Computed values

Task: estimate the RPBE result for O2 adsorbed on bare Ru(0001) (coverage 0.99 per nm², reacted: split into 2 × O (on Ru), 1 O-O bond opened) (remark: the same calculation in r2SCAN+rVV10 missed its lab check; other products may be lower).
Answer: adsorption energy with surface reaction, referenced to the gas-phase molecule (exothermic negative) -4.92 eV

Q: What does RPBE-D3//r2SCAN+rVV10 give for atomic N adsorbed on amorphous SiO2 with 4.1 Si-CH3 per nm² (coverage 0.69 per nm², reacted: CH3N (with CH3 from the surface, on Si)) (remark: not checked against measurements; one small patch, and a learned potential made the glass; other products may be lower)?
A: The adsorption energy with surface reaction, referenced to the gas-phase molecule (exothermic negative) is -3.64 eV.

Q: What does RPBE-D3//r2SCAN+rVV10 give for AlCl3 adsorbed on hydroxylated monoclinic HfO2(001), with 7.6 bridging OH per nm² (coverage 0.95 per nm², reacted: split into AlCl2 (on Hf and O) and Cl (on Hf), 1 Al-Cl bond opened) (remark: not checked against measurements; counts from the monomer, though the vapour can be largely dimers; other products may be lower)?
A: The adsorption energy with surface reaction, referenced to the gas-phase molecule (exothermic negative) is -2.52 eV.

Q: What does r2SCAN+rVV10 give for ClF3 on the Ge(100)-(2×1):H surface, one H on every dimer atom (coverage 0.78 per nm², reacted: split into FCl (on H) and 2 × F (on Ge), 2 Cl-F bonds opened) (remark: not checked against measurements; other products may be lower)?
A: The adsorption energy with surface reaction, referenced to the gas-phase molecule (exothermic negative) is -5.25 eV.

Q: What does RPBE-D3//r2SCAN+rVV10 give for SiCl4 on rutile SnO2(110) with a fluorinated surface of 4.7 terminal and 4.7 bridging F per nm² (coverage 0.78 per nm², reacted: split into SiFCl3 (with F from the surface, unbound) and Cl (on Sn), 1 Si-Cl bond opened) (remark: not checked against measurements; depends on the slab's thickness; other products may be lower)?
A: The adsorption energy with surface reaction, referenced to the gas-phase molecule (exothermic negative) is -1.00 eV.

Q: What does vdW-DF2 give for Hf(OtBu)4 adsorbed on TiN(111), with a full layer of O in the places of the next N, and H on one O in three (coverage 0.62 per nm², reacted: HfC16H38O4 (with H2 from the surface, on O)) (remark: not checked against measurements; an idealized termination; other products may be lower)?
A: The adsorption energy with surface reaction, referenced to the gas-phase molecule (exothermic negative) is -1.70 eV.

Task: estimate the ωB97M-V//r2SCAN+rVV10 result for HfCl4 on the bare (110) surface of rutile TiO2 (coverage 0.87 per nm², reacted: split into HfCl3 (on O and Ti) and Cl (on Ti), 1 Hf-Cl bond opened) (remark: not checked against measurements; depends on the slab's thickness; other products may be lower).
Answer: adsorption energy with surface reaction, referenced to the gas-phase molecule (exothermic negative) -3.31 eV

Q: What does HSE06-D3//r2SCAN+rVV10 give for AlHMe2 adsorbed on bare α-Al2O3(0001) (coverage 0.73 per nm², reacted: split into AlCH3 (on O), H (on Al) and CH3 (on Al), 1 Al-H and 1 Al-C bonds opened) (remark: not checked against measurements; counts from the monomer, though the vapour can be largely dimers)?
A: The adsorption energy with surface reaction, referenced to the gas-phase molecule (exothermic negative) is -4.56 eV.

Task: estimate the vdW-DF2 result for adsorbed MoOCl4 on clean RuO2(110) (coverage 0.85 per nm², reacted: split into MoOCl3 (on O and Ru) and Cl (on Ru), 1 Mo-Cl bond opened) (remark: the same calculation in r2SCAN+rVV10 missed its lab check; other products may be lower).
Answer: adsorption energy with surface reaction, referenced to the gas-phase molecule (exothermic negative) -2.95 eV

Task: estimate the rev-vdW-DF2//r2SCAN+rVV10 result for CF2 adsorbate on a bare m-ZrO2(-111) slab (coverage 0.75 per nm², reacted: split into CF (on O and Zr) and F (on Zr), 1 C-F bond opened) (remark: not checked against measurements; other products may be lower).
Answer: adsorption energy with surface reaction, referenced to the gas-phase molecule (exothermic negative) -3.05 eV

Q: What does rev-vdW-DF2//r2SCAN+rVV10 give for atomic F adsorbed on GaN(10-10), with one NH2 on each top Ga and one H on each top N (coverage 1.01 per nm², reacted: on 1 Ga, H2N came loose from the slab, and in the surface 1 Ga-N bond opened) (remark: not checked against measurements; other products may be lower)?
A: The adsorption energy with surface reaction, referenced to the gas-phase molecule (exothermic negative) is -2.65 eV.

Q: What does HSE06-D3//r2SCAN+rVV10 give for β-phase Si3N4(0001) with 6.0 NH2 and 6.0 NH per square nanometre and H2Se adsorbed on it (coverage 0.67 per nm², reacted: split into SeH (unbound) and H (on N), 1 Se-H bond opened) (remark: not checked against measurements; other products may be lower)?
A: The adsorption energy with surface reaction, referenced to the gas-phase molecule (exothermic negative) is -0.51 eV.

Task: estimate the RPBE-D3//r2SCAN+rVV10 result for the Br2 adsorption complex on Si0.5Ge0.5(100)-(2x1) at an hydrogen coverage of one atom per dimer atom (coverage 0.82 per nm², reacted: split into Br (on Ge) and Br (on Si), 1 Br-Br bond opened) (remark: not checked against measurements; one random arrangement of the alloy; other products may be lower).
Answer: adsorption energy with surface reaction, referenced to the gas-phase molecule (exothermic negative) -2.57 eV

Task: estimate the r2SCAN+rVV10 result for Si(OEt)4 adsorbed on bare amorphous InGaZnO4 (coverage 0.86 per nm², reacted: split into SiC6H15O3 (on O and Zn) and C2H5O (on Zn), 1 Si-O bond opened) (remark: not checked against measurements; one small patch, and a learned potential made the glass; other products may be lower).
Answer: adsorption energy with surface reaction, referenced to the gas-phase molecule (exothermic negative) -3.16 eV

Q: What does RPBE-D3//r2SCAN+rVV10 give for MeSO3H adsorbed on Si(100)-(2×1), with one OH and one H on each dimer, and every OH on the same side of the row (coverage 0.85 per nm², reacted: split into CH4SO2 (unbound) and O (on Si), 1 S-O bond opened) (remark: not checked against measurements; other products may be lower)?
A: The adsorption energy with surface reaction, referenced to the gas-phase molecule (exothermic negative) is -2.25 eV.

Task: estimate the r2SCAN+rVV10 result for B2H6 on unpassivated, bare Rh(111) (coverage 1.01 per nm², reacted: split into B2H5 (on Rh) and H (on Rh), 2 B-H bonds opened) (remark: this method missed its lab check).
Answer: adsorption energy with surface reaction, referenced to the gas-phase molecule (exothermic negative) -3.23 eV